Calculated properties

At the ωB97M-V//ωB97X-D3(BJ) level, the initial complex formed between NiCl2 and HCOOH in the gas phase before protolytic cleavage to Ni(HCOO)Cl and HCl (triplet state) (remark: not checked against measurements) shows an enthalpy at 298 K with respect to the infinitely separated reactants of -100.8 kJ/mol.

According to RPBE on rescaled rev-vdW-DF2 geometries, Sn in place of one Ni atom 3.8 Å below the Si-terminated NiSi2(111) surface (remark: the same calculation in rev-vdW-DF2 missed its lab check on pure metals; metastable, as a structure with a displaced host atom lies over 1 eV lower) has a substitution energy (Sn taken from solid α-Sn, Ni returned to ferromagnetic solid Ni) of 4.83 eV.

At the LAK on r²SCAN geometries level, an O atom (bonded to 2 Ga and 1 Zn; 2.58 Å from the defect) at an O vacancy holding one H (charge +1; as H on metal; the missing O was bonded to 2 In and 1 Ga; nearest metals Ga at 1.6 Å, In at 2.2 Å, In at 2.6 Å, In at 3.2 Å and In at 3.6 Å) in amorphous 3:1:1 indium-gallium-zinc oxide (remark: such values missed their lab check; a learned potential made the glass) shows a NQCC C_Q for ¹⁷O of -4.06 MHz.

According to r2SCAN, amorphous Ni50Ta50 with one Ni atom replaced by Cu (mean value over the sites sampled) (remark: this method missed its lab check; a learned potential made the glass; only 2 sites gave a value; sites were chosen for an easy hop of the host's atom) has an activation energy offset from nickel self-diffusion by vacancy hopping (migration energy difference minus vacancy binding energy) of 0.04 eV.

According to r²SCAN + T-matrix and Boltzmann transport, substitutional H on the N site (HN) in AlN (q = 0, H displaced into an interstitial–vacancy-like geometry, n_def = 1 × 10²⁰ cm⁻³) (remark: this method missed its lab check) has an average phonon-defect relaxation rate 1/τ at 2 THz, mass mismatch only of 0.024 ns⁻¹, an average phonon-defect relaxation rate 1/τ at 3 THz, mass mismatch only of 0.12 ns⁻¹, an average phonon-defect relaxation rate 1/τ at 4 THz, mass mismatch only of 0.35 ns⁻¹, an average phonon-defect relaxation rate 1/τ at 6 THz, mass mismatch only of 1.6 ns⁻¹, an average phonon-defect relaxation rate 1/τ at 8 THz, mass mismatch only of 7.4 ns⁻¹ and an average phonon-defect relaxation rate 1/τ at 12 THz, mass mismatch only of 6.0 ns⁻¹.

At the ωB97M-V//ωB97X-D3(BJ) level, gaseous AlMe(NEt2)⁻ (anion of: (diethylamido)(methyl)aluminium) shows a lowest-energy spin multiplicity of 1.

According to transition-state theory on rev-vdW-DF2//r²SCAN+rVV10, the reaction O-WCl4* + SiH4 → O-WHCl3* + SiH3Cl (ligand swap with a co-reactant; following O-H* + WCl5 → O-WCl4* + HCl; the grafted W is bonded to one O and one OH of the surface) on α-cristobalite SiO2(101) with 4.9 single Si-OH groups per nm² (lateral cell area of 1.63 nm²) (remark: not checked against measurements) has a log10(k/s⁻¹) from the adsorbed state at 300 °C of 4.8 and a log10(k/s⁻¹) from the adsorbed state at 400 °C of 5.9.

At the HSE06-D3(BJ)//r²SCAN+rVV10 with a ωB97M-V cluster correction level, the etch step (*Ge)SiHF2 + HF(g) → *GeH + SiHF3(g) (HF breaking the last Si-Ge back bond) on Ge(111), with one H on each top Ge atom (1.25 nm² cell) (remark: not checked against measurements) shows an energy change on adsorption of the intact reactant (negative if bound) of -0.22 eV, an overall reaction energy (isolated reactants to isolated products) of -1.24 eV, a reaction energy from separated reactants to adsorbed products of -1.44 eV and a desorption energy of the gas-phase product of 0.20 eV.